Formula  System  Theory  Remark  Lower limit of log10 of the uptake rate on Cu(111) over that on SiOCH (150 °C)  Lower limit of log10 of the uptake rate on Cu(111) over that on SiOCH (250 °C)  Lower limit of log10 of the uptake rate on Cu(111) over that on SiOCH (350 °C)  Upper limit of log10 of the uptake rate on Cu(111) over that on SiOCH (150 °C)  Upper limit of log10 of the uptake rate on Cu(111) over that on SiOCH (250 °C)  Upper limit of log10 of the uptake rate on Cu(111) over that on SiOCH (350 °C)
adsorbate-free Cu(111) against model SiOCH (methylated a-SiO2, 2.8 Si-bound CH3 and 1.4 OH per square nanometre)  initial uptake of bis(cyclopentadienyl)dimethylhafnium with no inhibitor, precursor partial pressure 10 Pa  transition-state theory on r2SCAN+rVV10 (no better than guessing on published processes)  this method missed its lab check on sticking probabilities; first steps on ideal surfaces, not a film's selectivity; one patch of a glass that a learned potential made; the limits are for a further step that takes 1 s or no time; the slab may have a lower form; this approach missed its lab check on selectivity; uptake on Cu(111) may be too high  -3.9  -4.3  -3.4  0.8  0.8  0.9